According to DFT-LDA, InYNAs [P3m1] has a harmonic mean of the directional hole effective masses of 0.181 mₑ.
At the DFT (PBE) level, gallium phosphide (GaP) (biaxial ε$_{∥}$ = +0.8%, (001) plane) shows a harmonic mean of the directional hole effective masses of 0.189 mₑ, a strain-induced change in total energy of 1.098 meV per atom and a direction-averaged in-plane stress σ$_{ip}$ (positive for tension) of 1.040 GPa. Experimentally, unstrained GaP (F-43m) has a hole mass of 0.6 m_e (weighted average).
At the DFT (PBE) level, MgHgS2 [P-4m2] (+2% biaxial strain in the (001) plane) shows a harmonic mean of the directional hole effective masses of 0.356 mₑ, a strain-induced change in total energy of 2.801 meV per atom and a direction-averaged in-plane stress σ$_{ip}$ (positive for tension) of 0.910 GPa.
According to DFT (PBEsol), hexagonal lanthanum oxysulfide [P-3m1] (biaxial ε$_{∥}$ = +1.6%, (0001) plane) has a harmonic mean of the directional hole effective masses of 1.777 mₑ, a strain-induced change in total energy of 5.544 meV per atom and a direction-averaged in-plane stress σ$_{ip}$ (positive for tension) of 2.836 GPa.
At the DFT (PBEsol) level, ordered Ga$_{0.5}$Al$_{0.5}$P [P-4m2] (biaxial ε$_{∥}$ = +2%, (001) plane) shows a harmonic mean of the directional hole effective masses of 0.294 mₑ, a polycrystalline shear modulus in the Voigt-Reuss-Hill approximation of 48.39 GPa, an E$_{Hill}$ of 120.6 GPa, a c$_{11}$ of 150.3 GPa and a c$_{12}$ of 30.35 GPa.
At the DFT (PBE) level, zinc-blende silicon carbide (biaxial ε$_{∥}$ = +2%, (110) plane) shows a harmonic mean of the directional hole effective masses of 0.489 mₑ, a strain-induced change in total energy of 12.96 meV per atom and a direction-averaged in-plane stress σ$_{ip}$ (positive for tension) of 10.20 GPa. When unstrained SiC (3C, F-43m) is measured, the hole mass is 0.45 m_e.
According to DFT (PBEsol), InYAl2N4 [I-4] (remark: doubtful) has a harmonic mean of the directional hole effective masses of 1.374 mₑ.
At the DFT-LDA level, c-boron nitride (-1.2% [110] uniaxial strain) shows a harmonic mean of the directional hole effective masses of 0.544 mₑ, a strain-induced change in total energy of 2.482 meV per atom and a uniaxial stress (tension positive) of -11.65 GPa.
At the DFT (PBEsol) level, T2-MgAl$_{2}$C$_{2}$ shows a harmonic mean of the directional hole effective masses of 0.607 mₑ, a polycrystalline shear modulus in the Voigt-Reuss-Hill approximation of 94.96 GPa, an E$_{Hill}$ of 231.8 GPa, a c$_{11}$ of 337.9 GPa and a c$_{12}$ of 90.10 GPa.
At the DFT (PBE) level, the yttrium scandium gallium nitride YScGa$_{2}$N$_{4}$ [P4mm] (in the unit cell of YScIn$_{2}$N$_{4}$) (remark: doubtful: the gap is so narrow that the bands may be inverted) shows a harmonic mean of the directional hole effective masses of 0.223 mₑ.
According to WC, Al$_{3}$PAs$_{2}$ [P3m1] (biaxial ε$_{∥}$ = -1%, (10-10) plane) has a harmonic mean of the directional hole effective masses of 0.291 mₑ.
At the GLLB-SC level, cubic lithium sulfide (biaxial ε$_{∥}$ = +1.2%, (111) plane) shows a harmonic mean of the directional hole effective masses of 0.850 mₑ.